Computed values

Be2Ge2SbP3 in C2
functional: hybrid DFT (HSE06)
calculated bandgap energy: 1.1 eV

Pb₇GeO₁₆ in Immm, orthorhombic
functional: DFT (r2SCAN)
average volume per atom: 14 Å^3/atom

HgCdSe₂ in P4̄m2, tetragonal, interstitial Ga
functional: the study of a defect (r2SCAN+rVV10, against HSE06's band edges)
mid-gap defect formation energy in the most favourable chemical-potential limit: 0.34 eV
energy to form the interstitial from its elemental reservoir at a mid-gap Fermi level: -0.74 eV

M'-type LuTaO₄
functional: DFT (r2SCAN)
calculated Eg (direct): 4.96 eV